DFT results

According to HSE06, an O vacancy near the interface of orthorhombic HfO2(100) on amorphous SiO2 (0.4 Å into the orthorhombic HfO2 from interface 2, at a site bonded to 2 Hf) (remark: one site in one model; a metastable level; this method missed its lab check; includes rebonding) has a vertical level for charge 0 → -1 above the VBM of orthorhombic HfO2 of 6.10 eV, an E_relax after vertical transition (0 → -1) of 0.68 eV, a vertical level for charge -1 → 0 above the VBM of orthorhombic HfO2 of 4.42 eV, an E_relax after vertical transition (-1 → 0) of 1.00 eV and a configuration-coordinate difference ΔQ between the 0 and -1 charge states of 6.2 amu^½ Å.